DFT results

Compound & System & Theory & Remark & Result \\
\hline
amorphous Ga-Zn-O with Ga:Zn = 1:1 & Zn atom (bonded to 4 O at 1.87 to 2.03 Å), melt-quench model no. 6, without defects & DFT (r2SCAN) & such values missed their lab check; a learned potential made the glass & quadrupole coupling C_Q of ⁶⁷Zn -22.8 MHz; field-gradient asymmetry η 0.55 \\
amorphous Ga-Zn-O with Ga:Zn = 1:2 & Zn atom (bonded to 4 O; 3.45 Å from the defect) at interstitial H (charge +1; as a hydroxyl; nearest metals Ga at 2.5 Å, Zn at 2.6 Å, Zn at 2.7 Å, Ga at 2.8 Å and Zn at 3.0 Å) & DFT (r2SCAN) & such values missed their lab check; a learned potential made the glass; includes a lasting rearrangement of the glass & quadrupole coupling C_Q of ⁶⁷Zn -16.8 MHz; field-gradient asymmetry η 0.14 \\
amorphous In-Zn-O with In:Zn = 1:2 & Zn atom (bonded to 5 O; 3.90 Å from the defect) at an O vacancy holding one H (charge -1; as H on metal; the missing O was bonded to 4 Zn; nearest metals Zn at 1.7 Å, Zn at 1.7 Å, Zn at 1.9 Å, Zn at 2.3 Å and Zn at 3.2 Å) & HSE06 on r2SCAN geometries & such values missed their lab check; a learned potential made the glass; it may ionize in a larger cell; metals trap two of the electrons, and in HSE06 such forms are almost never as stable as charge +1 & quadrupole coupling C_Q of ⁶⁷Zn 13.9 MHz \\
amorphous multicomponent oxide with In, Ga and Zn cations in a mole ratio of 2:1:3 & Zn atom (bonded to 4 O and 1 H; to 4 O without the defect; 1.86 Å from the defect) at an O vacancy holding one H (charge -1; as H on metal; the missing O was bonded to 2 In and 2 Zn; nearest metals In at 1.4 Å, In at 2.3 Å, Zn at 2.4 Å, Zn at 3.1 Å and Zn at 3.1 Å) & LAK on r2SCAN geometries & such values missed their lab check; a learned potential made the glass; it may ionize in a larger cell; metals trap two of the electrons, and in HSE06 such forms are almost never as stable as charge +1 & quadrupole coupling C_Q of ⁶⁷Zn -18.5 MHz \\